crystal & space group & theory & result \\
\hline
Ti3SiN2 & P63/mmc & DFT (r2SCAN) & ratio of the second-greatest to the greatest of the three principal plasma energies 1; share of sunlight that a flat surface absorbs 35 %; transmittance of daylight through a film 200 nm thick 0.00 %; plasmonic quality −ε1/ε2 at 555 nm 0.48; reflectance at 555 nm 62 %; contrast of the reflectance between polarisations at 555 nm 3 points \\
Mn$_5$Co$_6$Al & Cmmm & DFT (r2SCAN) & ratio of the second-greatest to the greatest of the three principal plasma energies 0.88; share of sunlight that a flat surface absorbs 45 %; transmittance of daylight through a film 10 nm thick 20 %; plasmonic quality −ε1/ε2 at 633 nm 0.00; reflectance at 633 nm 45 %; contrast of the reflectance between polarisations at 633 nm 1 points \\
TiTeS & P2$_1$/m & r2SCAN+D4 & ratio of the second-greatest to the greatest of the three principal plasma energies 0.82; share of sunlight that a flat surface absorbs 58 % \\
CaCu$_4$In & F$\bar{4}$3m & DFT (r2SCAN) & ratio of the second-greatest to the greatest of the three principal plasma energies 1; share of sunlight that a flat surface absorbs 39 %; transmittance of daylight through a film 10 nm thick 18 %; plasmonic quality −ε1/ε2 at 800 nm 0.00; reflectance at 800 nm 53 %; contrast of the reflectance between polarisations at 800 nm 0 points \\
Fe2Co3 & I4/mmm & DFT (r2SCAN) & ratio of the second-greatest to the greatest of the three principal plasma energies 1; share of sunlight that a flat surface absorbs 37 %; transmittance of daylight through a film 10 nm thick 28 %; plasmonic quality −ε1/ε2 at 633 nm 0.12; reflectance at 633 nm 52 %; contrast of the reflectance between polarisations at 633 nm 5 points \\
Mg$_4$Zr$_3$ & I4/mmm & DFT (r2SCAN) & ratio of the second-greatest to the greatest of the three principal plasma energies 1; share of sunlight that a flat surface absorbs 39 %; transmittance of daylight through a film 10 nm thick 21 %; plasmonic quality −ε1/ε2 at 633 nm 0.15; reflectance at 633 nm 59 %; contrast of the reflectance between polarisations at 633 nm 5 points \\
IrCu$_3$ & Pm$\bar{3}$m & DFT (r2SCAN) & ratio of the second-greatest to the greatest of the three principal plasma energies 1; share of sunlight that a flat surface absorbs 31 %; transmittance of daylight through a film 10 nm thick 25 %; plasmonic quality −ε1/ε2 at 633 nm 0.62; reflectance at 633 nm 67 %; contrast of the reflectance between polarisations at 633 nm 0 points \\
LiMgIn & P3m1 & DFT (r2SCAN) & ratio of the second-greatest to the greatest of the three principal plasma energies 0.65; share of sunlight that a flat surface absorbs 30 %; transmittance of daylight through a film 10 nm thick 11 %; plasmonic quality −ε1/ε2 at 633 nm 0.00; reflectance at 633 nm 63 %; contrast of the reflectance between polarisations at 633 nm 13 points \\
Li$_5$Ga$_6$ & Cmmm & DFT (r2SCAN) & ratio of the second-greatest to the greatest of the three principal plasma energies 0.74; share of sunlight that a flat surface absorbs 33 %; transmittance of daylight through a film 10 nm thick 24.7 %; plasmonic quality −ε1/ε2 at 555 nm 0.09; reflectance at 555 nm 61 %; contrast of the reflectance between polarisations at 555 nm 37 points \\
Lu$_3$PtAl$_3$Ge$_2$ & P$\bar{6}$2m & r2SCAN+rVV10 & ratio of the second-greatest to the greatest of the three principal plasma energies 1; share of sunlight that a flat surface absorbs 50 %; transmittance of daylight through a film 10 nm thick 20 %; plasmonic quality −ε1/ε2 at 633 nm 0.00; reflectance at 633 nm 50 %; contrast of the reflectance between polarisations at 633 nm 2 points \\
epsilon-Cu$_{15}$Si$_4$ & - & DFT (r2SCAN) & ratio of the second-greatest to the greatest of the three principal plasma energies 1; share of sunlight that a flat surface absorbs 34 %; transmittance of daylight through a film 200 nm thick 0.00 %; plasmonic quality −ε1/ε2 at 555 nm 0.23; reflectance at 555 nm 55 %; contrast of the reflectance between polarisations at 555 nm 0 points \\
Ta$_2$Ni$_9$Cu & P4/mmm & DFT (r2SCAN) & ratio of the second-greatest to the greatest of the three principal plasma energies 1; share of sunlight that a flat surface absorbs 37 %; transmittance of daylight through a film 10 nm thick 13 %; plasmonic quality −ε1/ε2 at 633 nm 0.04; reflectance at 633 nm 64 %; contrast of the reflectance between polarisations at 633 nm 6 points \\